{"formula": "Ru2TiSi", "sg": "Fm-3m", "xc": "PBE0", "theoretical least direct gap [eV]": 1.88}
{"formula": "SrFe2As2", "sg": "I4/mmm", "xc": "revPBE+D3", "theoretical band gap [eV]": 0.00}
{"formula": "BaNaP3O9", "sg": "P2_12_12_1", "xc": "RPBE", "theoretical band gap [eV]": 5.28}
{"formula": "cubic Laves phase Co2Zr", "xc": "rVV10", "lattice constant a [Å]": 6.937, "lab value": "a = 6.953 Å (C15)"}